{"compound": "hydroxylated α-cristobalite SiO2(101) (single silanols, 4.9 OH/nm²)", "system": "Sn atom (in a molecule with no bond to the surface; bonded to 4 N) of intact adsorbed Sn(NMe2)4, θ = 0.61 nm⁻²", "method": "r²SCAN ΔSCF on r²SCAN+rVV10 geometries", "remark": "not checked against measurements", "core-level Sn 3d5/2 binding-energy shift (relative to Sn bonded to 4 N in gaseous Sn(NMe2)4) [eV]": 1.28, "initial-state part of the Sn 3d5/2 shift (relative to Sn bonded to 4 N in gaseous Sn(NMe2)4) [eV]": 1.89, "final-state (screening) part of the Sn 3d5/2 shift (relative to Sn bonded to 4 N in gaseous Sn(NMe2)4) [eV]": -0.61}